| formula | system | method | remark | net W growth per cycle at 200 °C [atoms/nm²] | net W growth per cycle at 300 °C [atoms/nm²] | net W growth per cycle at 400 °C [atoms/nm²] |
|---|---|---|---|---|---|---|
| thermal ALD of tungsten on W(110) with W(CH$_3$)$_6$ as the precursor, followed by O$_2$ and then NH$_3$ | doses: 10 Pa for 2 s then 100 Pa for 10 s then 100 Pa for 10 s, with 5 s purges | a mean-field microkinetic model on rev-vdW-DF2 (worse than guessing on published processes) | this model missed its lab check; the model has no sink for the precursor's carbon, so any that stays limits growth; saturation is unsure, as dense layers rebuild the surface; self-limited growth | 2.3 | 2.2 | 2.4 |